DFT results

Formula	System	Functional	Remark	log10 of the number of barrier crossings per second per free site from the gas at 1 Torr and 100 °C	log10 of the number of barrier crossings per second per free site from the gas at 1 Torr and 200 °C	log10 of the number of barrier crossings per second per free site from the gas at 1 Torr and 300 °C	log10 of the number of barrier crossings per second per free site from the gas at 1 Torr and 400 °C	Common logarithm of the rate coefficient in s⁻¹ for reaction from the adsorbed state at T = 100 °C	Common logarithm of the rate coefficient in s⁻¹ for reaction from the adsorbed state at T = 200 °C
α-cristobalite SiO2(101) with 4.9 single silanols per nm²	reaction O-W(NtBu)2(NMe2)* + NH3 → O-W(NtBu)2(NH2)* + HNMe2 (co-reactant's ligand exchange; following O-H* + W(NtBu)2(NMe2)2 → O-W(NtBu)2(NMe2)* + HNMe2; the grafted W is bonded to one O of the surface), 1.63 nm² cell	transition-state theory on RPBE//r2SCAN+rVV10	r2SCAN+rVV10 missed its lab check on barriers; a higher saddle may lie on the way	-13.1	-10.1	-8.2	-6.8	-6.6	-2.9